{"compound": "clean Ge(001)-(2×1)", "system": "reaction P (second layer) + Ge (top layer) → P (top layer) + Ge (second layer) (direct exchange between the top two layers; the two bonded atoms swap places directly, with no adatom or vacancy to help), slab model with a 2.56 nm² lateral cell", "method": "r2SCAN+rVV10", "remark": "not checked against measurements", "reaction energy [eV]": -0.26, "reaction energy (to the product, at the best site found) [eV]": -0.32}
{"compound": "amorphous InGaZnO4 with 6.9 OH per nm²", "system": "Mo atom (in ClMoO2; bonded to 2 O and Cl, and to O of the surface) of reacted MoO2Cl2 (split into ClMoO2 (on O) and Cl (on Ga)), coverage 0.86 per nm²", "method": "PBEsol ΔSCF on r2SCAN+rVV10 geometries", "remark": "its lab check passed, but had no case like this; one small patch, and a learned potential made the glass; the surface is metastable, as it has a lower form; its calibration, in a metal, may not carry over; other products may be lower; less sure, as electrons probably drifted into a level that the hole pulls down; functionals disagree widely; less sure for a transition metal in a compound", "core-level Mo 3d5/2 binding energy (from the vacuum level of the adsorbate-free surface, calibrated to one measured line) [eV]": 236.91}
{"compound": "clean ruthenium (0001) surface", "system": "reaction MoO2Cl2 → MoOCl* + O* + Cl* (in which further bonds part too), 1.01 nm² of surface per supercell", "method": "rev-vdW-DF2//r2SCAN+rVV10", "remark": "not checked against measurements; other bonds change too", "reaction energy (from the separated reactants to the adsorbed products) [eV]": -3.12}
{"compound": "Zr on Mo's site in free-standing monolayer 2H-MoS2", "method": "HSE06 hybrid DFT", "remark": "not checked against measurements", "formation energy when neutral (from hcp Zr and bcc Mo) [eV]": -0.15}
{"compound": "the gas-phase dissociative electron attachment e⁻ + MoCl4(PMe3)2 → MoCl3(PMe3)2 + Cl⁻", "method": "ωB97M-V//ωB97X-D3(BJ)", "remark": "not checked against measurements", "thermochemical threshold energy at 0 K [eV]": -0.44}
{"compound": "vapor-phase conversion of Al(CH3)2Cl and SiCl4 into Al(CH3)Cl2 and SiCl3CH3 by exchange of ligands", "method": "ωB97X-D3(BJ)", "reaction entropy at 298 K and 1 bar [J/(mol K)]": 4.7, "zero-point contribution to the reaction enthalpy [kJ/mol]": 4.4}
{"compound": "diamond cubic Si", "system": "F–As complex (F_i–As_Si), charge +1, spin 1/2, about Cs symmetry, nucleus: As with 4 Si at 2.39 to 2.42 Å, part of the defect, 2.4 Å from the atom with the most spin", "method": "r2SCAN on HSE06 geometries", "remark": "this charge is never the stable one; probably depends on the cell's size", "quadrupole coupling eQVzz/h of ⁷⁵As [MHz]": -33.6, "net spin on the atom (in its Voronoi cell) [electrons]": 0.044}
{"compound": "gaseous SiHCl", "system": "name: chlorosilylene", "method": "PBE0-D3(BJ)//ωB97X-D3(BJ)", "remark": "not checked against measurements", "vertical electron affinity [eV]": 1.11, "anion vertical detachment energy [eV]": 1.42}